First-principles data

An In-on-Cd substitution (In_Cd) in Cd₂GeSiP₄ (I4̄) was studied in derived from HSE06, and from the study of a defect (r2SCAN, against HSE06's band edges, with one trapped carrier's self-interaction removed), where its formation energy of the donor in its ionized state for E_F at the bottom of the conduction band equals 1.32 eV.

Within derived from HSE06, and from a hydrogen-like model (on r2SCAN's band mass), and from the study of a defect (r2SCAN, against HSE06's band edges), a Cl-on-S substitution (Cl_S) in Cd₄SeS₃ (I4/mmm) is found to have a formation energy of the donor in its ionized state for E_F at the bottom of the conduction band of -0.64 eV.